Task: estimate the r2SCAN result for Si at an interstitial site (Si_{i}) in C2Hf3N (P-3m1).
Answer: change in total magnetization of the cell upon insertion of one Si atom 0.00 Bohr magnetons

Task: estimate the a hydrogen-like model (on r²SCAN's band mass) result for interstitial Cl in Ca6Si2O (P21/c) (remark: a hydrogen-like estimate).
Answer: donor transition level below the conduction band minimum 0.01 eV and trap depth of the deepest defect level, relative to the nearest band edge 0.01 eV

Task: estimate the r²SCAN+rVV10 result for ScTa2O6 (P21/c) (no spin).
Answer: formation energy from the elements -3.3 eV atom⁻¹

Task: estimate the r²SCAN+rVV10 result for a neutral vacancy on the Se sublattice (VSe) in NaSbSe2 (R-3m) (Se-rich).
Answer: E_form 2.1 eV

Q: What does r2SCAN give for Ge2LaPd (Cmcm)?
A: The equilibrium crystal shape (ECS) elongation is 1.14, the particle flatness (Wulff model) is 1.05, the Wulff area fraction of the main facet family is 48 %, the mean specific surface energy of the Wulff polyhedron is 1.001 J m-2, the energy of formation of a 5 nm nanocrystal is -0.717 eV atom⁻¹ and the equilibrium morphology sphericity is 0.94.

Task: estimate the r2SCAN result for the Ga4NiTb (010) surface (Cmcm) (no spin).
Answer: work function Φ 4.3 eV

Task: estimate the r²SCAN+rVV10 result for BaPSb2 (C2/m).
Answer: magnetic moment 0.0 μB per atom

Task: estimate the RPBE result for the As2Cu4O9 (010) surface (P-1) (slab: large) (remark: relaxed again to a b axis 7% longer than its try's).
Answer: RPBE adsorption energy of H -0.56 eV

Q: What does r²SCAN+U give for Mo4O11Y4 (Pbam)?
A: The formation energy from the elements is -2.8 eV atom⁻¹.

Q: What does r2SCAN give for perovskite O3SrU?
A: The equilibrium crystal shape (ECS) elongation is 1, the particle flatness (Wulff model) is 1.004, the mean specific surface energy of the Wulff polyhedron is 0.78 J m-2 and the energy of formation of a 5 nm nanocrystal is -3.314 eV atom⁻¹.

Q: What does RPBE give for the GdMg (101) surface (P4/mmm)?
A: The RPBE adsorption energy of C is 1.23 eV.

Task: estimate the MS2 result for interstitial H in Ag2Ga (P-62m).
Answer: change in total magnetization of the cell upon insertion of one H atom 0.00 Bohr magnetons

Task: estimate the r2SCAN result for AlNbO4 (Pbcn).
Answer: volume per atom 10 Å^3/atom

Task: estimate the HSE06 result for Rb2Se2O5 (P1).
Answer: computed smallest direct band-gap energy Eg,dir 4.88 eV

Q: What does r2SCAN give for a neutral vacancy on the Cu sublattice (v_{Cu}) in Cu3SeTe3V (R3m) (Cu-rich)?
A: The E_form is 0.7 eV.

Q: What does an optimally tuned hybrid (PBE-based) give for ZnSc2S4 (Fd-3m)?
A: The tuned SR EXX fraction is 30.7 % and the Wannier spread Ω of the orbital used for tuning is 2.20 Å².

Q: What does r²SCAN+rVV10 give for CdInSbTe (Pmm2)?
A: The incompressibility is 43 GPa.

Q: What does r²SCAN+rVV10 give for Mn5Ni8Sn3 (R-3m) (remark: 85% if the elements aren't told apart)?
A: The Wulff area fraction of the main facet family is 45 %.

Q: What does r2SCAN give for the (100) surface of spinel FeCr2S4 (Fd-3m) (remark: on the CrS2 side of (100), O next to Cr, H to S)?
A: The DFT-r2SCAN reaction barrier for H2O dissociation from the adsorbed molecular precursor is 1.09 eV, the activation barrier Ea for dissociative adsorption of H2O(g) calculated with the r2SCAN functional is 0.11 eV, the E_ads(dissociated H2O, adjacent fragments, r2SCAN) is -0.06 eV and the r2SCAN transition-state energy for H2O dissociation is 0.114 eV.

Task: estimate the r²SCAN+rVV10 result for Hf3InN2 (P63/mmc).
Answer: magnetic moment 0.0 μB per atom

Task: estimate the r2SCAN result for Ba2NbO6Tb (I4/m) (remark: 4f moments left out).
Answer: magnetic moment 0.0 μB per atom

Task: estimate the r2SCAN result for AlGa14NiO24 (P1) (remark: the magnetic order is undecided).
Answer: magnetic moment 0.1 μB per atom

Task: estimate the r2SCAN result for TbO(OH) (P21/m).
Answer: average electron effective mass 0.47 m_0

Task: estimate the G0W0 from r²SCAN (with r²SCAN's spin-orbit coupling added) result for InSbTe3 (P21/m).
Answer: computed minimum direct band gap (G0W0+SOC) 0.53 eV and computed direct QP gap minus fundamental QP gap (G_0W_0, SOC included) 0.06 eV